Simulation summary

compound	system	theory	remark	result
am-Ga2O3	O atom (bonded to 3 Ga; 3.65 Å from the defect) at interstitial H (charge +1; as a hydroxyl; nearest metals Ga at 2.4 Å, Ga at 2.5 Å, Ga at 2.8 Å, Ga at 3.0 Å and Ga at 3.1 Å)	LAK on r2SCAN geometries	such values missed their lab check; a learned potential made the glass; includes a lasting rearrangement of the glass	quadrupole coupling C_Q of ¹⁷O 4.79 MHz
indium zinc oxide (amorphous, 1 In per 5 Zn)	O atom (bonded to 4 Zn; 2.89 Å from the defect) at an O vacancy with one H 3.5 Å away (charge -1; as H on metal; the missing O was bonded to 1 In and 3 Zn; the metals nearest to the vacant site are In at 1.6 Å, Zn at 1.9 Å, Zn at 2.6 Å, Zn at 2.6 Å and Zn at 3.0 Å)	r2SCAN meta-GGA	such values missed their lab check; a learned potential made the glass; metals trap two of the electrons, and in HSE06 such forms are almost never as stable as charge +1; includes a lasting rearrangement of the glass	quadrupole coupling C_Q of ¹⁷O -2.23 MHz; field-gradient asymmetry η 0.21
indium zinc oxide (amorphous, 5 In per 1 Zn)	O atom (bonded to 3 In and 1 Zn; 3.33 Å from the defect) at an O vacancy holding two H (charge 0; as two H on metals; the missing O was bonded to 3 In; nearest metals In at 1.8 Å, In at 2.2 Å, In at 2.3 Å, In at 3.1 Å and In at 3.3 Å)	HSE06 on r2SCAN geometries	such values missed their lab check; a learned potential made the glass; includes a lasting rearrangement of the glass	quadrupole coupling C_Q of ¹⁷O 2.41 MHz
gallium zinc oxide (amorphous, 1 Ga per 2 Zn)	O atom (bonded to 3 Ga; 2.88 Å from the defect) at an O vacancy (charge 0; the missing O was bonded to 1 Ga and 3 Zn; nearest metals Ga at 1.4 Å, Zn at 2.0 Å, Zn at 2.4 Å, Zn at 2.5 Å and Ga at 3.4 Å)	HSE06 on r2SCAN geometries	such values missed their lab check; a learned potential made the glass; includes a lasting rearrangement of the glass	quadrupole coupling C_Q of ¹⁷O 5.69 MHz
indium gallium oxide (amorphous, 2 In per 1 Ga)	O atom (bonded to 3 Ga; 3.50 Å from the defect) at interstitial H (charge +1; as a hydroxyl; nearest metals In at 2.4 Å, In at 2.4 Å, In at 3.0 Å, Ga at 3.1 Å and Ga at 3.1 Å)	r2SCAN meta-GGA	such values missed their lab check; a learned potential made the glass	quadrupole coupling C_Q of ¹⁷O 7.02 MHz; field-gradient asymmetry η 0.39
amorphous In-Ga-Zn-O (In:Ga:Zn = 1:4:1)	O atom (bonded to 2 Ga and 1 Zn; 3.43 Å from the defect) at interstitial H (charge -1; as H on metal; nearest metals Zn at 1.7 Å, In at 1.8 Å, Ga at 2.8 Å, Ga at 2.9 Å and Ga at 3.4 Å)	HSE06 on r2SCAN geometries	such values missed their lab check; a learned potential made the glass; usually not the lowest form at this charge	quadrupole coupling C_Q of ¹⁷O 5.45 MHz
amorphous In-Ga-Zn oxide (In:Ga:Zn = 3:1:1)	O atom (neighbours Ga at 1.87 Å (which has 4 O), In at 2.04 Å (5 O), In at 2.04 Å (4 O); 2.4 Å from the defect) at an O vacancy holding one H (charge +1; as H on metal; the missing O was bonded to 4 In; nearest metals In at 2.1 Å, In at 2.3 Å, In at 2.3 Å, In at 2.5 Å and In at 3.1 Å)	LAK on r2SCAN geometries	such values missed their lab check; a learned potential made the glass	quadrupole coupling C_Q of ¹⁷O 5.01 MHz; field-gradient asymmetry η 0.38
amorphous In-Ga-Zn-O (In:Ga:Zn = 1:2:1)	O atom (bonded to 1 In, 1 Ga and 1 Zn; 3.50 Å from the defect) at an O vacancy with one H 3.5 Å away (charge -1; as H on metal; the missing O was bonded to 1 In and 2 Ga; the metals nearest to the vacant site are In at 1.5 Å, Ga at 1.7 Å, In at 2.6 Å, Ga at 2.9 Å and Ga at 3.2 Å)	r2SCAN meta-GGA	such values missed their lab check; a learned potential made the glass; metals trap two of the electrons, and in HSE06 such forms are almost never as stable as charge +1	quadrupole coupling C_Q of ¹⁷O 2.79 MHz; field-gradient asymmetry η 0.40
gallium zinc oxide (amorphous, 1 Ga per 5 Zn)	O atom (bonded to 4 Zn; 2.78 Å from the defect) at an O vacancy holding one H (charge -1; as H on metal; the missing O was bonded to 2 Ga and 1 Zn; nearest metals Ga at 1.4 Å, Ga at 1.6 Å, Zn at 1.7 Å, Zn at 3.2 Å and Zn at 3.3 Å)	LAK on r2SCAN geometries	such values missed their lab check; a learned potential made the glass; it may ionize in a larger cell; metals trap two of the electrons, and in HSE06 such forms are almost never as stable as charge +1	quadrupole coupling C_Q of ¹⁷O 1.57 MHz
amorphous In-Ga-Zn-O (In:Ga:Zn = 3:2:1)	O atom (bonded to 1 In, 2 Ga and 1 Zn; 3.03 Å from the defect) at interstitial H (charge -1; as a hydroxyl; nearest metals Ga at 2.4 Å, Ga at 2.5 Å, Zn at 2.5 Å, In at 2.7 Å and In at 2.7 Å)	LAK on r2SCAN geometries	such values missed their lab check; a learned potential made the glass; it may ionize in a larger cell; metals trap two of the electrons, and in HSE06 such forms are almost never as stable as charge +1	quadrupole coupling C_Q of ¹⁷O -2.55 MHz
indium gallium oxide (amorphous, 1 In per 1 Ga)	O atom (bonded to 1 In and 2 Ga; 2.67 Å from the defect) at an O vacancy (charge 0; the missing O was bonded to 1 In and 2 Ga; nearest metals In at 1.5 Å, Ga at 1.8 Å, Ga at 2.5 Å, Ga at 3.0 Å and Ga at 3.6 Å)	HSE06 on r2SCAN geometries	such values missed their lab check; a learned potential made the glass	quadrupole coupling C_Q of ¹⁷O 6.07 MHz
indium zinc oxide (amorphous, 1 In per 2 Zn)	O atom (bonded to 2 In and 3 Zn at 2.00 to 2.49 Å), defect-free, quenched sample 3	LAK on r2SCAN geometries	such values missed their lab check; a learned potential made the glass	quadrupole coupling C_Q of ¹⁷O 2.97 MHz
indium gallium oxide (amorphous, 1 In per 2 Ga)	O atom (bonded to 2 In and 1 Ga; 3.75 Å from the defect) at an O vacancy holding one H (charge +1; as H on metal; the missing O was bonded to 2 Ga; nearest metals Ga at 1.8 Å, Ga at 2.0 Å, Ga at 2.7 Å, In at 3.3 Å and In at 3.6 Å)	LAK on r2SCAN geometries	such values missed their lab check; a learned potential made the glass	quadrupole coupling C_Q of ¹⁷O 4.97 MHz
gallium zinc oxide (amorphous, 5 Ga per 1 Zn)	O atom (bonded to 3 Ga at 1.82 to 2.12 Å), defect-free, quenched sample 5	r2SCAN with semicore states	such values missed their lab check; a learned potential made the glass	quadrupole coupling C_Q of ¹⁷O 5.30 MHz
amorphous In-Ga-Zn oxide (In:Ga:Zn = 5:1:6)	O atom (bonded to 4 In; 3.51 Å from the defect) at an O vacancy holding two H (charge +2; as one H on metal and a hydroxyl; the missing O was bonded to 2 In and 1 Ga; nearest metals Ga at 1.8 Å, In at 2.3 Å, In at 2.4 Å, Zn at 3.4 Å and Zn at 3.7 Å)	r2SCAN meta-GGA	such values missed their lab check; a learned potential made the glass	quadrupole coupling C_Q of ¹⁷O 2.89 MHz; field-gradient asymmetry η 0.31
amorphous In-Ga-Zn-O (In:Ga:Zn = 1:3:6)	O atom (bonded to 1 Ga and 3 Zn; 3.42 Å from the defect) at interstitial H (charge -1; as a hydroxyl; nearest metals Zn at 2.3 Å, Zn at 2.4 Å, Ga at 2.6 Å, Zn at 2.6 Å and In at 3.0 Å)	LAK on r2SCAN geometries	such values missed their lab check; a learned potential made the glass; metals trap two of the electrons, and in HSE06 such forms are almost never as stable as charge +1; includes a lasting rearrangement of the glass; the sign means little, as η is near 1	quadrupole coupling C_Q of ¹⁷O -3.30 MHz